{"formula": "2-atom Al cluster on β-Si₃N₄(101̄0) with 4.5 NH₂ and 4.5 NH per nm²", "case": "most stable configuration found, no reaction with the surface", "xc": "DFT-PBEsol", "remark": "the same calculation in r2SCAN+rVV10 missed its lab check", "energy per atom relative to the bulk metal [eV]": 2.01, "binding energy per atom against free atoms (positive if bound) [eV]": 1.80}
{"formula": "Al_5 cluster on TiN(111) with F at 100% of the next-layer N sites", "case": "most stable configuration found, no reaction with the surface", "xc": "r2SCAN+rVV10", "remark": "this method missed its lab check; a larger cell may hold a lower, longer shape; rests on an intact structure that is metastable against reacting with the surface; an idealized termination", "energy per atom relative to the bulk metal [eV]": 1.76, "binding energy per atom against free atoms (positive if bound) [eV]": 1.98, "energy to split into adsorbed clusters of 3 and 2 atoms [eV]": 2.87}
{"formula": "Mo4 cluster adsorbed on the clean (001) surface of monoclinic WO₃", "case": "most stable configuration found, no reaction with the surface", "xc": "r2SCAN+rVV10", "remark": "this method missed its lab check; an atom lies within the surface", "energy per atom relative to the bulk metal [eV]": 1.75, "binding energy per atom against free atoms (positive if bound) [eV]": 4.24, "energy to split into adsorbed clusters of 2 and 2 atoms [eV]": 0.34}
{"formula": "a 6-atom Ta cluster on monolayer MoTe2", "case": "lowest form found, unreacted with the surface", "xc": "DFT-PBEsol", "remark": "the same calculation in r2SCAN+rVV10 missed its lab check; the program warned about an electronic state", "energy per atom relative to the bulk metal [eV]": 2.71, "binding energy per atom against free atoms (positive if bound) [eV]": 6.22, "energy to split into adsorbed clusters of 4 and 2 atoms [eV]": 6.20}
{"formula": "cluster of 2 palladium atoms on a (0001)-oriented 4H-SiC substrate passivated with one H per uppermost Si atom", "case": "minimum-energy geometry found, adsorbate–surface reaction allowed", "xc": "r2SCAN+rVV10", "remark": "this method missed its lab check; it reacts with the surface, and a lower structure may well be missing; this method wrongly makes the bulk metal magnetic", "energy per atom relative to the bulk metal [eV]": 1.20}